DFT results

HSE06 + spin-orbit coupling predicts that the InAs0.0625P0.9375/InAs0.1875P0.8125 heterojunction, pseudomorphic on InP(001) has a conduction band discontinuity ΔEc (positive if higher in the second layer) of -0.059 eV, a valence band discontinuity ΔEv (positive if higher in the first layer) of -0.084 eV, a computed bandgap of the first layer of 1.309 eV and a computed bandgap of the second layer of 1.166 eV.

HSE06 + spin-orbit coupling gives the AlAs0.5625Sb0.4375/InP heterojunction, pseudomorphic on InP(110) a conduction band discontinuity ΔEc (positive if higher in the second layer) of -0.551 eV, a valence band discontinuity ΔEv (positive if higher in the first layer) of 0.371 eV, a computed bandgap of the first layer of 1.565 eV and a computed bandgap of the second layer of 1.384 eV.

HSE06 + spin-orbit coupling gives the MgSe0.3125Te0.6875/Zn0.375Mg0.625Te heterojunction, pseudomorphic on Zn0.375Mg0.625Te(001) a conduction band discontinuity ΔEc (positive if higher in the second layer) of 0.074 eV, a valence band discontinuity ΔEv (positive if higher in the first layer) of -0.370 eV, a computed bandgap of the first layer of 2.786 eV and a computed bandgap of the second layer of 2.490 eV.

HSE06 + spin-orbit coupling gives the Zn0.125Cd0.125Mg0.75S0.75Se0.25/MgS0.8125Se0.125Te0.0625 heterojunction, pseudomorphic on GaAs(110) a conduction band discontinuity ΔEc (positive if higher in the second layer) of 0.297 eV, a valence band discontinuity ΔEv (positive if higher in the first layer) of -0.226 eV, a computed bandgap of the first layer of 3.536 eV and a computed bandgap of the second layer of 3.607 eV.

HSE06 + spin-orbit coupling gives the In0.8125Ga0.1875As0.5625P0.4375/In0.375Al0.125Ga0.5As heterojunction, pseudomorphic on In0.6875Al0.3125As(001) a conduction band discontinuity ΔEc (positive if higher in the second layer) of 0.064 eV, a valence band discontinuity ΔEv (positive if higher in the first layer) of -0.180 eV, a computed bandgap of the first layer of 0.806 eV and a computed bandgap of the second layer of 0.689 eV.

HSE06 + spin-orbit coupling predicts that AlAs0.8125Sb0.1875/In0.875Ga0.125As on InP(001) has a conduction band discontinuity ΔEc (positive if higher in the second layer) of -0.808 eV, a valence band discontinuity ΔEv (positive if higher in the first layer) of -0.314 eV, a computed bandgap of the first layer of 1.491 eV and a computed bandgap of the second layer of 0.369 eV.

HSE06 + spin-orbit coupling gives the ZnTe/Hg0.0625Cd0.9375Se0.875Te0.125 heterojunction, pseudomorphic on ZnTe(001) a conduction band discontinuity ΔEc (positive if higher in the second layer) of -1.414 eV, a valence band discontinuity ΔEv (positive if higher in the first layer) of 0.530 eV, a computed bandgap of the first layer of 1.989 eV and a computed bandgap of the second layer of 1.104 eV.

HSE06 + spin-orbit coupling gives Al0.625Ga0.375As0.9375P0.0625/In0.125Al0.875As0.375P0.625 on GaAs(110) a conduction band discontinuity ΔEc (positive if higher in the second layer) of -0.283 eV, a valence band discontinuity ΔEv (positive if higher in the first layer) of 0.326 eV, a computed bandgap of the first layer of 1.969 eV and a computed bandgap of the second layer of 2.012 eV.

HSE06 + spin-orbit coupling gives the In0.1875Ga0.8125P/Al0.75Ga0.25As heterojunction, pseudomorphic on Al0.4375Ga0.5625As(001) a conduction band discontinuity ΔEc (positive if higher in the second layer) of 0.066 eV, a valence band discontinuity ΔEv (positive if higher in the first layer) of 0.073 eV, a computed bandgap of the first layer of 1.831 eV and a computed bandgap of the second layer of 1.970 eV.

a dielectric-dependent hybrid + spin-orbit coupling predicts that the β-Al0.75In0.25GaO3/β-Al0.75Ga1.25O3 heterojunction, pseudomorphic on β-Al0.75In0.25GaO3(−201) has a conduction band discontinuity ΔEc (positive if higher in the second layer) of 0.036 eV, a computed bandgap of the first layer of 5.516 eV and a computed bandgap of the second layer of 5.709 eV.

HSE06 + spin-orbit coupling predicts that InP/In0.5625Al0.25Ga0.1875As0.8125P0.1875 on InP(110) has a conduction band discontinuity ΔEc (positive if higher in the second layer) of -0.018 eV, a valence band discontinuity ΔEv (positive if higher in the first layer) of -0.250 eV, a computed bandgap of the first layer of 1.384 eV and a computed bandgap of the second layer of 1.117 eV.

HSE06 + spin-orbit coupling gives the InP/MgSe0.9375Te0.0625 heterojunction, pseudomorphic on InP(110) (remark: this method failed a lab check: barrier for electrons) a conduction band discontinuity ΔEc (positive if higher in the second layer) of 0.755 eV.